r2SCAN with semicore states gives an O atom (bonded to 1 In, 1 Ga and 1 Zn at 1.81 to 2.16 Å) in amorphous multicomponent oxide with In, Ga and Zn cations in a mole ratio of 2:1:3 (non-defective cell, melt-quench realization 5) (remark: such values missed their lab check; a learned potential made the glass) a ¹⁷O C_Q of 4.13 MHz.
r2SCAN gives an O atom (bonded to 3 In and 1 Ga; 2.73 Å from the defect) at an O vacancy holding two H (charge 0; as two H on metals; the missing O was bonded to 4 In; nearest metals In at 2.1 Å, In at 2.2 Å, In at 2.3 Å, In at 2.4 Å and Ga at 3.2 Å) in amorphous multicomponent oxide with In, Ga and Zn cations in a mole ratio of 4:1:1 (remark: such values missed their lab check; a learned potential made the glass; the sign means little, as η is near 1) a ¹⁷O C_Q of -3.26 MHz and a ηQ of 0.93.
HSE06 on r2SCAN geometries predicts that an O atom (bonded to 4 In; 3.46 Å from the defect) at an O vacancy (charge +2; the missing O was bonded to 3 In; nearest metals In at 2.3 Å, In at 2.5 Å, In at 2.8 Å, In at 3.2 Å and In at 3.2 Å) in amorphous In-Zn oxide (In:Zn = 5:1) (remark: such values missed their lab check; a learned potential made the glass) has a ¹⁷O C_Q of 1.51 MHz.
r2SCAN gives an O atom (bonded to 3 Ga; 3.27 Å from the defect) at interstitial H (charge +1; as a hydroxyl; nearest metals Ga at 2.5 Å, In at 2.6 Å, Ga at 2.6 Å, Ga at 2.7 Å and In at 2.8 Å) in amorphous In-Ga oxide (In:Ga = 1:5) (remark: such values missed their lab check; a learned potential made the glass) a ¹⁷O C_Q of 4.98 MHz and a ηQ of 0.55.
LAK on r2SCAN geometries gives an O atom (bonded to 1 In and 2 Zn; 3.71 Å from the defect) at interstitial H (charge -1; as a hydroxyl; nearest metals Zn at 2.4 Å, In at 2.8 Å, In at 2.9 Å, In at 3.0 Å and In at 3.1 Å) in amorphous indium zinc oxide with an atomic In:Zn ratio of 2:1 (remark: such values missed their lab check; a learned potential made the glass; metals trap two of the electrons, and in HSE06 such forms are almost never as stable as charge +1; the sign means little, as η is near 1) a ¹⁷O C_Q of 1.81 MHz.
r2SCAN with semicore states gives an O atom (bonded to 1 Ga and 2 Zn at 1.81 to 2.04 Å) in amorphous gallium zinc oxide with an atomic Ga:Zn ratio of 2:1 (non-defective cell, melt-quench realization 7) (remark: such values missed their lab check; a learned potential made the glass; the sign means little, as η is near 1) a ¹⁷O C_Q of 3.40 MHz.
HSE06 on r2SCAN geometries predicts that an O atom (bonded to 1 In and 2 Ga; 2.93 Å from the defect) at interstitial H (charge +1; as a hydroxyl; nearest metals Ga at 2.5 Å, In at 2.5 Å, Ga at 2.7 Å, In at 2.7 Å and Ga at 3.0 Å) in amorphous indium gallium oxide with an atomic In:Ga ratio of 3:1 (remark: such values missed their lab check; a learned potential made the glass; includes a lasting rearrangement of the glass) has a ¹⁷O C_Q of 4.34 MHz.
LAK on r2SCAN geometries predicts that an O atom (bonded to 3 Ga; 2.92 Å from the defect) at an O vacancy (charge +2; the missing O was bonded to 2 Ga and 2 Zn; nearest metals Ga at 2.2 Å, Ga at 2.4 Å, Zn at 2.5 Å, Zn at 2.8 Å and Ga at 3.4 Å) in amorphous gallium zinc oxide with an atomic Ga:Zn ratio of 5:1 (remark: such values missed their lab check; a learned potential made the glass) has a ¹⁷O C_Q of 4.79 MHz.
LAK on r2SCAN geometries gives an O atom (bonded to 1 In and 3 Zn; 2.96 Å from the defect) at an O vacancy with one H 3.5 Å away (charge -1; as H on metal; the missing O was bonded to 1 In and 3 Zn; the metals nearest to the vacant site are Zn at 1.5 Å, Zn at 2.0 Å, Zn at 2.1 Å, In at 2.1 Å and In at 3.5 Å) in amorphous indium zinc oxide with an atomic In:Zn ratio of 1:3 (remark: such values missed their lab check; a learned potential made the glass; it may ionize in a larger cell; metals trap two of the electrons, and in HSE06 such forms are almost never as stable as charge +1) a ¹⁷O C_Q of -2.51 MHz.
LAK on r2SCAN geometries gives an O atom (bonded to 2 Ga and 2 Zn; 3.02 Å from the defect) at an O vacancy holding two H (charge 0; as two H on metals; the missing O was bonded to 2 Ga and 1 Zn; nearest metals Ga at 1.8 Å, Ga at 1.9 Å, Zn at 2.4 Å, Zn at 2.6 Å and Ga at 3.4 Å) in amorphous gallium zinc oxide with an atomic Ga:Zn ratio of 1:1 (remark: such values missed their lab check; a learned potential made the glass; includes a lasting rearrangement of the glass) a ¹⁷O C_Q of -1.74 MHz.
LAK on r2SCAN geometries predicts that an O atom (bonded to 4 Zn at 1.91 to 2.07 Å) in amorphous gallium zinc oxide with an atomic Ga:Zn ratio of 1:5 (non-defective cell, melt-quench realization 4) (remark: such values missed their lab check; a learned potential made the glass) has a ¹⁷O C_Q of -1.94 MHz.
r2SCAN with semicore states predicts that an O atom (bonded to 1 In, 1 Ga and 2 Zn at 1.87 to 2.22 Å) in amorphous multicomponent oxide with In, Ga and Zn cations in a mole ratio of 2:1:2 (non-defective cell, melt-quench realization 7) (remark: such values missed their lab check; a learned potential made the glass) has a ¹⁷O C_Q of -4.06 MHz.
r2SCAN gives an O atom (bonded to 3 Ga; 3.23 Å from the defect) at an O vacancy holding one H (charge -1; as H on metal; the missing O was bonded to 3 Ga; nearest metals Ga at 1.4 Å, Ga at 1.7 Å, Ga at 2.1 Å, Ga at 3.1 Å and Ga at 3.5 Å) in amorphous Ga2O3 (remark: such values missed their lab check; a learned potential made the glass; metals trap two of the electrons) a ¹⁷O C_Q of 5.84 MHz and a ηQ of 0.55.
LAK on r2SCAN geometries predicts that an O atom (bonded to 2 In and 2 Zn; 3.22 Å from the defect) at an O vacancy holding one H (charge +1; as H on metal; the missing O was bonded to 4 Zn; nearest metals Zn at 1.9 Å, Zn at 2.0 Å, Zn at 2.1 Å, Zn at 2.1 Å and Zn at 3.5 Å) in amorphous In-Zn oxide (In:Zn = 1:5) (remark: such values missed their lab check; a learned potential made the glass) has a ¹⁷O C_Q of 2.63 MHz.
r2SCAN predicts that an O atom (bonded to 4 In; 2.23 Å from the defect) at interstitial H (charge -1; as a hydroxyl; nearest metals Ga at 2.3 Å, In at 2.6 Å, In at 2.8 Å, In at 2.8 Å and Ga at 3.0 Å) in amorphous multicomponent oxide with In, Ga and Zn cations in a mole ratio of 3:1:2 (remark: such values missed their lab check; a learned potential made the glass; it may ionize in a larger cell; metals trap two of the electrons, and in HSE06 such forms are almost never as stable as charge +1) has a ¹⁷O C_Q of -2.44 MHz and a ηQ of 0.75.
HSE06 on r2SCAN geometries predicts that an O atom (bonded to 1 In and 3 Zn; 3.22 Å from the defect) at an O vacancy holding two H (charge +2; as one H on metal and a hydroxyl; the missing O was bonded to 2 In and 1 Zn; nearest metals Zn at 1.9 Å, In at 2.0 Å, In at 2.0 Å, In at 3.2 Å and Zn at 3.9 Å) in amorphous indium zinc oxide with an atomic In:Zn ratio of 1:2 (remark: such values missed their lab check; a learned potential made the glass) has a ¹⁷O C_Q of -3.48 MHz.